Simulation summary

DFT (r2SCAN) gives the (101) surface of Ca4MgSn3 (space group I4/mcm) a surface energy of 0.79 J/m².
DFT (r2SCAN) gives a (210) slab of Tl2Ru2O7 (space group Fd-3m, cubic) a surface energy of 1.08 J/m².